Calculated properties

When an O atom (bonded to 3 Ga; 3.47 Å from the defect) at interstitial H (charge -1; as H on metal; nearest metals In at 1.8 Å, In at 2.0 Å, Ga at 2.8 Å, Ga at 2.8 Å and In at 3.2 Å) in amorphous InGaO_x (In/Ga = 1/5) is calculated with r2SCAN (remark: not checked against measurements; a learned potential made the glass; usually not the lowest form at this charge; includes a lasting rearrangement of the glass; without the cell's charged background, about 0.2 eV higher per unit of positive charge; with the core hole its sign may differ), the initial-state O 1s core-level shift (CLS) from the mean O binding energy in the defect-free film is 0.57 eV and the initial-state contribution to the O 1s binding energy shift, referenced to the same atom with no defect present is 0.16 eV. When Au on Sb's site in rhombohedral Sb2Te3 (R-3m) (with chemical potentials relative to the elements of 0 eV for Au and 0 eV for Sb) is calculated with r2SCAN+rVV10 with HSE06 band edges (remark: an unsure finite-size correction; not checked against measurements), the defect formation energy of the -2 charge state for EF at the valence band edge is 0.57 eV and the formation energy with the Fermi level at midgap is 0.14 eV. When a complex of a substitutional chlorine impurity at the oxygen site and a substitutional scandium impurity at the zirconium site in baddeleyite (zirconia) (charge +1, spin 1/2, on the O site with 3 Zr at a mean 2.09 Å, about C1 symmetry, nucleus: Zr with 7 O at 2.06 to 2.26 Å, 2.26 Å from the atom with the most spin) is calculated with HSE06 (remark: this charge is never the stable one; the isotropic part is numerically unsure by about 3 MHz; the isotropic part lacks core polarization), the ⁹¹Zr hyperfine interaction tensor eigenvalue closest to zero is 6.76 MHz, the ⁹¹Zr principal hyperfine coupling constant of intermediate magnitude is 6.94 MHz and the A(⁹¹Zr) principal value (largest in magnitude) is 7.99 MHz. We ran harmonic transition-state theory on optB88-vdW//rev-vdW-DF2 on the reaction HCOOH* → COOH* + H* on Ru(10-15) precovered with 2.4 Me-amd per nm² (1.69 nm² cell, Me-amd: N,N'-dimethylacetamidinate) (remark: the same calculation in rev-vdW-DF2 missed its lab check on clean surfaces' barriers; no saddle, as the path falls straight to the products) and found that its log10 of the forward rate constant in s⁻¹ at 200 °C is 11.0, its log10 of the forward rate constant in s⁻¹ at 300 °C is 11.1, its log10 of the forward rate constant in s⁻¹ at 400 °C is 11.2 and its log10 kb (s⁻¹ per site, unit coverages) at 300 °C is 2.8. We ran HSE06 on the As_Al substitutional defect near the Al₂O₃/In₀.₅Ga₀.₅As(001) interface (cation-terminated In₀.₅Ga₀.₅As face) (1.5 Å into the amorphous Al2O3 from interface 1, the upper cation-terminated (001) face of In0.5Ga0.5As against Al2O3, at a site bonded to 4 O) (remark: one site in one model) and found that its total spin magnetisation in charge state 0 is 0.00 μB, its nearest-neighbour distance of the As atom (As–O), q = 0 is 1.732 Å and its atomic charge of As in the intrinsic atomic orbital basis, charge state 0 is 1.34 e. When a C atom (in a molecule with no bond to the surface; bonded to H, 2 C and Ru; one of 5 alike) of intact adsorbed RuCpEt(CO)2 on α-cristobalite SiO2(101) with 4.9 single silanols per nm² (coverage 0.61 per nm²) is calculated with PBEsol ΔSCF on r2SCAN+rVV10 geometries (remark: its lab check passed, but had no case like this), the C 1s binding energy (referenced to the vacuum level of the adsorbate-free surface, calibrated to one measured line) is 290.83 eV. When Re (P63/mmc) is calculated with r2SCAN (remark: in r2SCAN the structure is unstable, or nearly so, even before it's strained), the cell parameter a is 2.756 Å. When the ligand transfer Cl* + Si(CH3)3(NMe2) → NMe2* + SiCl(CH3)3, which hands NMe2 to a top Cu atom (originally bonded to 3 Cl) on CuCl(110) slab (1.60 nm² cell) is calculated with RPBE//r2SCAN+rVV10 (remark: not checked against measurements; the whole slab distorted, so it may not be the real surface), the adsorption energy before reaction (negative if bound) is 0.47 eV, the reaction energy to the adsorbed products, referenced to the separated reactants, excluding desorption is 1.21 eV and the reaction energy ΔE = E(separated products) − E(separated reactants), lowest-energy surface structure found is 0.33 eV. When an ordered monolayer of the amine C8H19N (R-NH2 → RNH2*, R = octyl) on uncovered β-Ga₂O₃ (010) surface (2.91 molecules per nm², 2 per cell) is calculated with rev-vdW-DF2 (remark: includes a rearrangement of the surface), the n(gauche) for the tail bonds is 0 per cell, the mean count of surface attachment bonds is 1 per molecule and the average length of the bonds between the molecule's nitrogen and surface gallium is 2.03 Å. When cleavage through a sheet of O on N sites in the (100) plane of TiN (Fm-3m) (2.79 O per nm² or 1 per 4 primitive cells of the plane, neutral cell, cut between atomic planes 2.12 Å apart, with Ti and N outermost on both sides) is calculated with r2SCAN, the tensile stress across the cleavage plane when rigidly opened by 2.2 Å is 2.44 GPa. When an O atom (bonded to 2 In and 1 Ga; to 1 In and 2 Ga without the defect; 2.47 Å from the defect) at interstitial H (charge -1; as H on metal; nearest metals In at 1.8 Å, In at 2.3 Å, Ga at 2.4 Å, Ga at 2.7 Å and Ga at 3.1 Å) in amorphous In-Ga-Zn oxide (In:Ga:Zn = 1:3:2) is calculated with LAK on r2SCAN geometries (remark: such values missed their lab check; a learned potential made the glass; usually not the lowest form at this charge; includes a lasting rearrangement of the glass), the ¹⁷O quadrupole coupling C_Q (eQV_zz/h) is 4.33 MHz. When inward diffusion of B at the Al-terminated γ-TiAl(110) surface (indices of the four-atom cell, 1.5 B atoms/nm², from its most stable site up to 2.15 Å deep to that 2.15 to 5 Å deep) is calculated with BEEF-vdW + harmonic transition-state theory on rescaled rev-vdW-DF2 geometries and vibrations (remark: not checked against measurements; a whole plane shifted sideways, so it may depend on the slab's size), the log₁₀ rate constant (s⁻¹) at 200 °C is -10.2, the log₁₀ rate constant (s⁻¹) at 300 °C is -6.1 and the log₁₀ rate constant (s⁻¹) at 400 °C is -3.2. When the band of the symmetric Mo-C stretch of CH bonded to two C and Mo (one mode per cell) at the reacting site after the step aniline → NHPh* + H* (aniline dissociates at a bond to H) on Mo(110) with no preadsorbed species (1.1 nm² cell) is calculated with r2SCAN+rVV10 (remark: such values missed their lab check in r2SCAN+rVV10; the product may have lower forms), the harmonic normal-mode frequency is 347 cm⁻¹ and the harmonic wavenumber after deuteration (H → D) is 338 cm⁻¹. When the gas-phase dissociative ionization e⁻ + MgCp(CF3) → Mg(CF3)⁺ + Cp + 2 e⁻ is calculated with B2GP-PLYP-D3(BJ)//ωB97X-D3(BJ) (remark: not checked against measurements), the thermochemical threshold at 0 K is 11.20 eV. When an ordered monolayer of the carboxylic acid C11H5F17O2 (R-COOH → RCOO* + H*, R = 1H,1H,2H,2H-perfluorodecyl, H* on a surface anion) on bare α-Al2O3(1-102) (2.05 molecules per nm², 1 per cell) is calculated with rev-vdW-DF2 (remark: this kind of calculation missed its lab check; such tilts were far too large), the chain tilt angle from the surface normal is 61 degrees. When interstitial H in amorphous InGaZnO₄ (cooling rate of 3 × 10¹² K/s) (168-atom sample no. 1, Fermi level at the conduction band minimum, against ½H2) is calculated with HISS (remark: a learned potential made the glass; not checked against measurements), the formation energy at the energetically preferred site for net charge -1, taking only the hydride form for the -1 state is 0.38 eV. When CH₃ ligand loss from adsorbed Al(Me-amd)(CH₃) on Cu(111), giving adsorbed Al(Me-amd) and adsorbed CH₃ (Me-amd: N,N'-dimethylacetamidinate) is calculated with harmonic transition-state theory on r2SCAN+rVV10//rev-vdW-DF2 (remark: the same calculation in rev-vdW-DF2 missed its lab check on barriers), the log10 of the forward rate constant in s⁻¹ at 200 °C is 3.7, the log10 of the forward rate constant in s⁻¹ at 300 °C is 5.3, the log10 of the forward rate constant in s⁻¹ at 400 °C is 6.4 and the log10 kb (s⁻¹ per site, unit coverages) at 300 °C is 9.9. When substitutional Ta on Si sites at the (112)[11̄0] symmetric tilt grain boundary of C11b-WSi₂ (one solute atom per 0.82 nm²) is calculated with PBEsol (remark: not checked against measurements), the change in Griffith work of interfacial separation per solute atom (Rice-Wang, negative if embrittling), solute kept at the site where cleavage finds it is 0.53 eV. When a Zn atom (neighbours O at 1.87, 1.95 and 2.12 Å; H at 1.71 Å; nearest metal In at 2.88 Å; 1.71 Å from the defect) at an O vacancy holding one H (charge +1; as H on metal; the missing O was bonded to 2 In and 2 Zn; nearest metals Zn at 1.9 Å, In at 2.1 Å, In at 2.2 Å, Zn at 2.3 Å and Zn at 3.0 Å) in amorphous InZnO_x (In/Zn = 1/1) is calculated with r2SCAN ΔSCF (remark: not checked against measurements; a learned potential made the glass; without the cell's charged background, about 0.2 eV higher per unit of positive charge), the Zn 2p binding energy relative to the average for zinc in the defect-free film is 0.41 eV. When one N2 molecule in amorphous As₂Se₃ network (at one cell's bottleneck, centred 2.44 Å from the nearest atom of the undisturbed glass, closest contact N to Se 2.86 Å) is calculated with PBE0-D3(BJ) on r2SCAN+rVV10 geometries (remark: not checked against measurements; a learned potential made the glass; the top is approximate, as no saddle converged), the Ea for permeation (highest transition state on the easiest route through the glass vs. the free gas) is 0.54 eV and the diffusion barrier (highest point on the lowest-barrier path through the glass, relative to the lowest-energy site) is 0.74 eV. We ran r2SCAN-D4/SMD//B3LYP-D4 on aqueous Si-Si bond oxidation by H₂O₂ with added HF in the Si(SiH₃)₃-SiH₃ cluster used to model silicon (3 further explicit waters, etchant at 1 mol/L, its parts already together, an alternative to the lowest path found, one-step oxidation) (remark: this method missed its lab check) and found that its free energy of activation ΔG_act (25 °C, max. rise from reactants or any prior minimum) is 77.4 kJ mol⁻¹. When a complex of a silicon-on-carbon antisite defect and fluorine in an interstitial position in 4H-silicon carbide (P6₃mc, no. 186) (on the quasi-cubic site of C, net spin 1 μB at charge +2 and 0 μB at charge +1, in a metastable form at charge +2) is calculated with r2SCAN (remark: one charge is never the lowest (negative U); one charge would lose its carrier to a band), the mass-weighted atomic displacement between the relaxed +2 and +1 charge states is 1.14 amu^½ Å and the largest single-atom relaxation between charge states +2 and +1 is 0.15 Å. When a complex of a substitutional lanthanum impurity at the hafnium site and a substitutional scandium impurity at the hafnium site in monoclinic hafnium oxide (charge -1, spin 1/2, about C1 symmetry, nucleus: Sc with 7 O at 2.03 to 2.63 Å, part of the defect, 2.04 Å from the atom with the most spin) is calculated with r2SCAN on HSE06 geometries (remark: this charge is never the stable one), the N↑ − N↓ in the atom's Voronoi cell is -0.011 electrons. When Te on P's site in GaAl3P4 (P-43m) (an ordered alloy, in the growth that favours it most, with chemical potentials relative to the elements of -0.24 eV for Te and -0.4 eV for P) is calculated with r2SCAN with HSE06 band edges (remark: not checked against measurements), the defect formation energy of the +1 charge state for EF at the valence band edge is -0.62 eV and the formation energy with the Fermi level at midgap is 0.53 eV.